Computed values

1. garnet-type Sc2Li3Na3F12: r2SCAN bulk over shear modulus 1.95, longitudinal sound speed 5.22 km/s, transverse sound speed 2.88 km/s, mean sound speed 3.21 km/s, Debye temperature 415 K, minimum lattice thermal conductivity 1.2 W/(m K)
2. Cs2TlVF6 in R-3m: r2SCAN+U bulk over shear modulus 2.70, longitudinal sound speed 3.36 km/s, transverse sound speed 1.67 km/s, mean sound speed 1.88 km/s, Debye temperature 207 K, minimum lattice thermal conductivity 0.51 W/(m K)
3. Y7FeI12 in R-3: r2SCAN+rVV10 bulk over shear modulus 1.52, longitudinal sound speed 2.85 km/s, transverse sound speed 1.69 km/s, mean sound speed 1.87 km/s, Debye temperature 168 K, minimum lattice thermal conductivity 0.32 W/(m K)
4. RhPdPt in P3m1: r2SCAN (remark: metallic, and in good metals electrons carry most of the heat) bulk over shear modulus 2.32, longitudinal sound speed 4.60 km/s, transverse sound speed 2.40 km/s, mean sound speed 2.69 km/s, Debye temperature 327 K, minimum lattice thermal conductivity 0.87 W/(m K)
5. HfRu3Al2 in P4/mmm: r2SCAN (remark: metallic, and in good metals electrons carry most of the heat) bulk over shear modulus 2.02, longitudinal sound speed 5.89 km/s, transverse sound speed 3.22 km/s, mean sound speed 3.59 km/s, Debye temperature 438 K, minimum lattice thermal conductivity 1.2 W/(m K)
6. Ca3AsN in Pm-3m: r2SCAN bulk over shear modulus 1.17, longitudinal sound speed 6.60 km/s, transverse sound speed 4.18 km/s, mean sound speed 4.60 km/s, Debye temperature 494 K, minimum lattice thermal conductivity 1.1 W/(m K)
7. Ta5HfB4 in P4/m, tetragonal: r2SCAN (remark: metallic, and in good metals electrons carry most of the heat) bulk over shear modulus 1.37, longitudinal sound speed 5.81 km/s, transverse sound speed 3.53 km/s, mean sound speed 3.90 km/s, Debye temperature 497 K, minimum lattice thermal conductivity 1.3 W/(m K)
8. RuTiF6 in R-3, rhombohedral: r2SCAN+U bulk over shear modulus 0.79, longitudinal sound speed 3.87 km/s, transverse sound speed 2.66 km/s, mean sound speed 2.90 km/s, Debye temperature 367 K, minimum lattice thermal conductivity 0.92 W/(m K)